TASK on r²SCAN geometries run on InGaZnO₄ (R3m) doped with lanthanum to 7.7×10²⁰ atoms/cm³ (6.25% of the gallium sites), gallium and zinc occupying different crystal layers, neutral dopant superlattice, r2SCAN cell parameters of the undoped host, SOC excluded (remark: the same calculation in HSE06 missed its lab check) finished: calculated doped-minus-undoped band gap difference using the host-like band edges = 0.074 eV